Silicon replacing nitrogen in Al7N8Sc in No. 8 (ordered alloy, Wyckoff position 2a, coordinated by 4 Al at an average distance of 1.94 Å) was studied in r²SCAN, where its distance from the Si atom to its nearest neighbour, Al (charge -1) equals 2.25 Å and its displacement of the Si atom from the lattice site (charge -1) equals 0.06 Å.
Si on F's site in α-AlF3 in R-3c was studied in r²SCAN, where its distance from the Si atom to its nearest neighbour, Al (charge 0) equals 2.30 Å, its displacement of the Si atom from the lattice site (charge 0) equals 0.82 Å, its distance from the Si atom to its nearest neighbour, Al (charge -1) equals 2.34 Å, its displacement of the Si atom from the lattice site (charge -1) equals 1.08 Å, its distance from the Si atom to its nearest neighbour, Al (charge -2) equals 2.28 Å and its displacement of the Si atom from the lattice site (charge -2) equals 1.04 Å.
A silicon interstitial defect in cubic AlSb was studied in r2SCAN+rVV10, where its distance from the Si atom to its nearest neighbour, Al (charge -2) equals 2.33 Å.
Si on P's site in zinc-blende AlP in F-43m was studied in DD-RSH-CAM, where its distance from the Si atom to its nearest neighbour, Al (charge +1) equals 2.44 Å, its displacement of the Si atom from the lattice site (charge +1) equals 0.09 Å, its distance from the Si atom to its nearest neighbour, Al (charge 0) equals 2.40 Å and its displacement of the Si atom from the lattice site (charge 0) equals 0.09 Å.